DFT results

- a-InGaZnO4 cooled at a rate of 3 × 10¹² K/s, Ga atom (bonded to 4 O; 3.80 Å from the defect) at an O vacancy holding one H (charge +1; as H on metal; the missing O was bonded to 3 In; nearest metals In at 2.1 Å, In at 2.1 Å, In at 2.2 Å, Zn at 2.9 Å and Ga at 3.4 Å): r2SCAN (remark: not checked against measurements; a learned potential made the glass; without the cell's charged background, about 0.2 eV higher per unit of positive charge; with the core hole its sign may differ) initial-state Ga 1s binding-energy shift (relative to its element's mean in the defect-free film) -0.01 eV, initial-state Ga 1s binding-energy shift (relative to the same atom without the defect) 0.17 eV